With r2SCAN, we obtain for Zn7Co in Fm-3m a DOS at E_F of 0.39 per eV per atom.
Calculations on GaRh4V3 in P2_1 with r2SCAN yield a net spin moment of 0.00 μB/atom.
Calculations on HfBi2S5 in Cmcm with HSE06 yield a calculated electronic band gap of 2.11 eV.
With r2SCAN+rVV10, we obtain for La8GeSe7 in Fm-3m an interband part of Im ε(ω) at a photon energy of 3 eV of 3.7 and an interband part of Im ε(ω) at a photon energy of 5 eV of 7.7.
With r2SCAN, we obtain for Cu5Ag2 in C2/m an interband part of Im ε(ω) at a photon energy of 3 eV of 6.0 and an interband part of Im ε(ω) at a photon energy of 5 eV of 5.2.
Calculations on AuHgF5 in P-1 with r2SCAN+rVV10 yield a ΔH_f of -1.39 eV/atom.
With r2SCAN with spin–orbit coupling, we obtain for Ta3Zn2Bi3O14 in R-3m a valence-band spin splitting Δ_v of 0.00 meV, a spin-splitting coefficient α_VB of 0.00 eV Å, a conduction-band spin splitting of 0.00 meV and a conduction-band spin-splitting coefficient α of 0.00 eV Å.
Calculations on ZrIn2BaF8 in P2/m with r2SCAN shifted to the HSE06 gap yield a refractive index at 589 nm at 15° to the c axis of 1.73, a b-axis refractive index at 589 nm of 1.83 and a refractive index for 589 nm light polarised at an angle of 18° to the a-axis of 1.86.
With r2SCAN, we obtain for Cu6AgZn12 in R-3 a bandwidth of hyperbolic dispersion of 0.00 eV and an avg. Im ε_inter for λ from 800 to 2500 nm of 12.
With r2SCAN, we obtain for Cu3Au-type Ir3V a DOS at E_F of 0.44 per eV per atom.
With r2SCAN+U, we obtain for ZnCoO5P in P-1 a P–O nearest-neighbor distance of 1.52 Å, a Co–O nearest-neighbor distance of 1.82 Å and a Zn–O nearest-neighbor distance of 1.93 Å.
Calculations on FeLiKBr4 in I-4 with HSE06 yield a max. abs. magnetic moment per Fe atom (within atomic spheres) of 3.57 μB.
Calculations on CoPa2MoO8 in I-4 with HSE06 yield a calculated electronic band gap of 2.77 eV.
With r2SCAN+rVV10, we obtain for MgCuK2Cl5 in Cmc2_1 an atomic volume of 23.8 Å3/atom.
With r2SCAN, we obtain for L12 Pb3Pu a mean Bader basin volume V_Bader of Pu of 24.4 Å3 and a mean Bader basin volume V_Bader of Pb of 30.2 Å3.
With r2SCAN, we obtain for Al3AgSr3Ge2 in P-62m a L* (CIELAB colour) of 81, a redness (a*) of -1, a colour coordinate b* of 5 and a C* value in CIELAB color space of 5.
With r2SCAN, we obtain for PtCu5Zn6 in Immm a mean Bader basin volume V_Bader of Pt of 19.3 Å3, a mean Bader basin volume V_Bader of Cu of 12.6 Å3 and a mean Bader basin volume V_Bader of Zn of 11.9 Å3.
With r2SCAN+U+rVV10, we obtain for CrTlK2Br6 in P2_1/c a mean Bader basin volume V_Bader of K of 22.0 Å3, a mean Bader basin volume V_Bader of Tl of 31.0 Å3, a mean Bader basin volume V_Bader of Cr of 10.3 Å3 and a mean Bader basin volume V_Bader of Br of 38.5 Å3.
With r2SCAN, we obtain for TlSrF3 in R3c a Sr–F nearest-neighbor distance of 2.40 Å and a Tl–F nearest-neighbor distance of 2.72 Å.
With r2SCAN, we obtain for TiHfSc in Cmcm a mean net atomic charge of Sc from Bader analysis of 1.00 e, a mean net atomic charge of Hf from Bader analysis of -0.95 e and a mean net atomic charge of Ti from Bader analysis of -0.04 e.
With r2SCAN, we obtain for BiGaSc4N in Cmcm a mean net atomic charge of Sc from Bader analysis of 1.50 e, a mean net atomic charge of Ga from Bader analysis of -2.12 e, a mean net atomic charge of Bi from Bader analysis of -1.85 e and a mean net atomic charge of N from Bader analysis of -2.02 e.
With r2SCAN, we obtain for Ni3Ba4C5 in C2/m an atomic volume of 20.1 Å3/atom.
With r2SCAN with spin–orbit coupling, we obtain for MnNaK2F6 in I4/mmm a magnetocrystalline anisotropy constant of 0.85 MJ/m³, a magnetic anisotropy energy (MAE) of 0.75 meV per magnetic atom, a magnetocrystalline anisotropy field μ₀H_A of 6.5 T, a magnetic hardness parameter √(K/(μ₀M_s²)) of 3.15, a theoretical (BH)_max of 21 kJ/m³ and a spin magnetization of 0.33 T.
Calculations on HfSc3Sb4 in Cmmm with r2SCAN+rVV10 yield a mean net atomic charge of Sc from Bader analysis of 1.56 e, a mean net atomic charge of Hf from Bader analysis of 1.61 e and a mean net atomic charge of Sb from Bader analysis of -1.57 e.